When the (010) face of Cu₂CdSiSe₃Te [#8] (4.1 Å film) is calculated with DFT-HSE06, the ionization potential is 6.0 eV.
We ran DFT-HSE06 on a selenium dopant on an iodine site in CsCaI₃ [#167] (1 in 18) and found that its theoretical widest gap near the Fermi level is 2.952 eV, its theoretical gap between filled and empty levels is 1.394 eV, its net spin moment of the cell is 1 μB and its largest spin moment on one atom is 0.699 μB.
We ran DFT (LDA) on a molybdenum dopant on a tantalum site in Mg₂TaN₃ [#12] (1 in 6) (remark: doubtful: the moment doesn't fit the electron count, so bands are partly filled on this k-mesh) and found that its net spin moment of the cell is 0.523 μB and its largest spin moment on one atom is 0.286 μB.
We ran DFT (LDA) on a phosphorus dopant on a selenium site in NaAlSe₂ [#122] (1 in 16) and found that its net spin moment of the cell is 1 μB and its largest spin moment on one atom is 0.305 μB.
When neutral interstitial oxygen in ZrPd₁₄Sn [#123] (32-atom cell) is calculated with DFT-HSE06, the density of states within about 0.4 eV of the Fermi level is 0.581 states/eV per atom.
We ran DFT (LDA) on Hf₆In₂N [#225] and found that its density of states within about 0.4 eV of the Fermi level is 0.795 states/eV per atom.
When the (101̄0) face of CoNi₃ [#166] (6.4 Å film) is calculated with DFT-r2SCAN, the magnetic moment is 1.0 μB/atom.
When a (001) film of Mg4PdBi (about 10 Å thick (on the ordered crystal's own axes), with Zn for the outermost Mg) is calculated with HISS+SOC, the theoretical band gap is 0.0 eV.
We ran HSE06+D3(BJ) on In₃Se₄ [#166] and found that its density of states within about 0.4 eV of the Fermi level is 0.167 states/eV per atom.
When Sc₃CuAg₂Se₆ [#162] is calculated with DFT-PBEsol, the shear modulus (Hill average) is 26.54 GPa, the Young's modulus (Hill average) is 71.60 GPa, the highest zone-centre vibration of the computed cell is 266.2 cm⁻¹, the Poisson's ratio (Hill average) is 0.349, the longitudinal speed of sound in a polycrystal is 4.324 km/s and the transverse speed of sound in a polycrystal is 2.082 km/s.
We ran rev-vdW-DF2 on a silver dopant on a copper site in CuAl₅ [#164] (1 in 4) and found that its density of states within about 0.4 eV of the Fermi level is 0.395 states/eV per atom.
When a rhodium dopant on a magnesium site in MgCN₂ [#166] (1 in 16) is calculated with DFT-r2SCAN, the net spin moment of the cell is 0.999 μB and the largest spin moment on one atom is 0.704 μB.
When a neutral H interstitial in RbLiSe [P4/nmm] (24-atom cell) is calculated with DFT-PBEsol (remark: doubtful), the largest spin moment on one atom is 0.230 μB.
When a (010)-oriented slab of Ca₃PdCu (about 8 Å thick (on the ordered crystal's own axes), with Ba for the outermost Ca) is calculated with WC, the density of states within about 0.2 eV of the Fermi level is 0.524 states/eV per atom.
When a neutral Si-on-Sn antisite (site 1 of 2) in Si3Ge2Sn [Pmm2] (24-atom cell) is calculated with DFT-HSE06, the theoretical widest gap near the Fermi level is 0.781 eV and the theoretical gap between filled and empty levels is 0.781 eV.
We ran DFT-PBEsol on La₆PtZn₅ [#12] and found that its density of states within about 0.4 eV of the Fermi level is 0.862 states/eV per atom.
When neutral iridium on the germanium site in Ti₂Mn₂Ir₂AlGe [#115] (32-atom cell, from the pure elements) is calculated with SevenNet-0 (machine-learned potential), the formation energy is 0.0 eV.
When ordered Hf₀.₂Ti₀.₈S₂ [#164] is calculated with HSE06+D3(BJ), the theoretical widest gap near the Fermi level is 0.804 eV and the theoretical gap between filled and empty levels is 0.804 eV.
When the (100) face of Sc₂Ga₃AlN₆ [#12] (13.6 Å film) is calculated with DFT-HSE06, the ionization potential is 4.7 eV.
We ran DFT-PBEsol on the (112̄0) face of La₂Cu₂GeSn [#187] (6.6 Å film) and found that its theoretical band gap is 0.0 eV.
When a two-dimensional crystal of AcSbOSe₂ [#129] (2 layers) is calculated with rVV10, the cleavage energy is 0.6 J/m2.
We ran DFT-r2SCAN on neutral interstitial lithium in Ba₂Zr₆O₁₃ [#12] (42-atom cell) and found that its largest shift of a host atom is 0.189 Å.
When an arsenic dopant on a silicon site in Mn5Si3-type Y₅Si₃ (1 in 12) is calculated with DFT-r2SCAN, the density of states within about 0.4 eV of the Fermi level is 0.574 states/eV per atom.
When the (110) face of epsilon-Ti₂N [#136] (13.9 Å film) is calculated with DFT-PBEsol, the surface energy is 2.7 J/m2.